Simulation summary

Formula & Symmetry & Case & Method & Remark & Result \\
\hline
amorphous SiO2 surface with 4.1 OH groups per nm² & - & band of the Si-O stretch of OH bonded to Si (the 2nd highest in wavenumber of 3 such; one mode per cell) at the reacting site after the step (O)2Hf(NEtMe)2* + H2O → (O)2Hf(NEtMe)(OH)* + HNEtMe (earlier: Hf(NEtMe)4 binds at O-H and loses NEtMe as HNEtMe, then the grafted group loses NEtMe as HNEtMe to another O-H), supercell cross-section 1.5 nm² & GGA-PBEsol & not checked against measurements; one small patch, and a learned potential made the glass; the product may have lower forms; rough, from few k-points & in-plane IR intensity per cell (x + y) 180 km/mol \\
single Mo impurity atom in amorphous BN with sp² bonding & - & total cell charge +3, mean over cells of the lowest-energy site & r²SCAN & this method missed its lab check; the glass is a bond-switching model; the guest binds to a flaw of the glass in some cells & distance from Mo to its nearest neighbor 2.01 Å \\
NH3(ad) → NH2(ad) + H(ad) on EtCp/Mo(110) (EtCp precoverage 2.3 × 10¹⁴ cm⁻²) & - & cell cross-section 1.75 nm^2 & RPBE//rev-vdW-DF2 & the clean surface's cell may differ in width & E_TS(covered) − E_TS(clean), both relative to the gas phase 0.55 eV \\
Ti5Si3 & P6_3/mcm, No. 193 & Si-site K & r²SCAN & - & atomic magnetic moment of potassium 0.03 μ_B; relaxation volume 14.1 Å³; nearest K–Ti separation 2.50 Å; nearest K–Si separation 3.18 Å \\
bare Ru(0001) & - & band of the twist of NH2 bonded to two Ru (one mode per cell) at the reacting site before the step NH2* → NH* + H* (earlier: NH2 is adsorbed alone), 1.0 nm² cell & rev-vdW-DF2 & such values missed their lab check in r2SCAN+rVV10 & harmonic vibrational frequency 609 cm-1 \\
Ta(110) + 9.8 O/nm² (adsorbed on the bare surface) & - & reaction O(g) → O(surface), 0.92 nm^2 surface supercell & r2SCAN+rVV10 & this method missed its lab check & ΔE_r averaged over coverage from 0 to this value -8.00 eV \\
oxidation of the Si–Ge bond in the SiGe cluster model Si(OH)3-Ge(GeH3)3 by HO2⁻ in water & - & multistep oxidation in 1 M etchant with 3 extra explicit solvent waters & LC-ωPBE-D3(BJ)/SMD//B3LYP-D4 & this method missed its lab check; a structure keeps a stray imaginary mode; ωB97M-V's barriers for Ge and SiGe are far above those from measured etch rates & Gibbs free energy barrier at 25 °C (largest rise from the reactants or any preceding minimum) 48.7 kJ mol⁻¹; log₁₀(k_TST/s⁻¹) per bond (25 °C, [etchant] = 1 M) 4.3 \\
diamond cubic Si & Fd-3m, No. 227 & defect pair of an interstitial Li atom and an Au substitutional, lowest-energy configuration for each charge state & DD-r2SCAN & - & lowest eigenvalue of the elastic dipole tensor in charge state -1, with the Fermi level at the VBM (positive for lattice expansion) -0.4 eV; P_2 (principal elastic dipole components ordered P_1 ≤ P_2 ≤ P_3, positive = expansive), q = -1, E_F = E_VBM 7.4 eV; P_1 in the -1 charge state for E_F = E_v (elastic dipole principal values ordered P_1 ≥ P_2 ≥ P_3, positive for dilatation of the crystal) 8.8 eV \\